DFT results

Formula & Symmetry & Case & Theory & Density of states within about 0.4 eV of the Fermi level [states/eV per atom] \\
\hline
Zr4Ru7Si6 & Im-3m, cubic & Hf atom occupying a Zr lattice site (HfZr), on 1 of 8 sublattice sites & HSEsol & 0.314 \\
LaRu2GeP & I4mm, tetragonal & - & r2SCAN-L & 0.418 \\